First-principles data

| compound | space group | case | method | calculated bandgap [eV] |
|---|---|---|---|---|
| (100) MnNiP surface | P4/nmm | 8.4 Å film | HSE06 hybrid DFT | 0.00 |
| (112̄0) Ru₂Ni₂Cu₃ surface | R3m | 5.1 Å film | HSE06 hybrid DFT | 0.00 |